Ga5N3O3 (Pmm2) was studied in r²SCAN+D3(BJ), where its electron effective mass equals 0.24 mₑ.
Within HSE12, CsAg2ScP2O8 (P-3m1) is found to have an electron effective mass of 0.48 mₑ.